At the PET-OMAD-S (machine-learned potential) level, HgZnSSe (R3m) (-1.2% uniaxial strain along [0001]) shows a cell volume per atom of 23.6 Å^3/atom.
At the PBEsol level, tetragonal intermetallic CoNiIn2 (P4/mmm) (under biaxial strain of -2.4% in the (001) plane) shows a magnetization M of 0.11 μB/atom.